We ran r2SCAN on HSE06 geometries on a Ti-for-Zr substitution next to a Si-for-Zr substitution (Ti_{Zr}–Si_{Zr}) in m-O2Zr (charge +1, spin 1/2, about C1 symmetry, nucleus: Zr with 7 O at 2.04 to 2.27 Å, 2.24 Å from the atom with the most spin) (remark: a lower, rearranged state exists; the isotropic part is numerically unsure by about 3 MHz; the isotropic part lacks core polarization; in a test radical the isotropic part was over 25% off the all-electron value) and found that its isotropic ⁹¹Zr hyperfine coupling a is 5.65 MHz.

We ran HSE06 on a Ti-for-Hf substitution next to an Al-for-Hf substitution (Ti_{Hf}–Al_{Hf}) in hafnium zirconium oxide HfZrO4 (space group Pc, monoclinic) (polar orthorhombic phase, Hf and Zr in alternate (001) planes, charge 0, spin 1/2, about C1 symmetry, nucleus: Zr with 7 O at 2.01 to 2.28 Å, 2.25 Å from the atom with the most spin) (remark: a lower, rearranged state exists; the isotropic part is numerically unsure by about 3 MHz; the isotropic part lacks core polarization) and found that its isotropic ⁹¹Zr hyperfine coupling a is 6.01 MHz.